Within PET-OMAD-S (machine-learned potential), Sn₄P₅N₃ [R3] is found to have an energy of formation of 0.12 eV/atom.